At the r2SCAN level, a Zn atom (neighbours O at 1.97, 1.98, 2.09 and 2.12 Å; nearest metal Zn at 3.03 Å) in amorphous InGaZnO4 with a low mass density of 5.24 g cm⁻³ (quenched structure 6, no defects) (remark: not checked against measurements; a learned potential made the glass) shows an initial-state zinc 1s core-electron binding energy minus its mean value in the film without defects of 0.19 eV.